Calculated properties

LiMg6Zn3Be3ScS14 (space group Pm); r2SCAN; theoretical VBM–CBM gap: 2.23 eV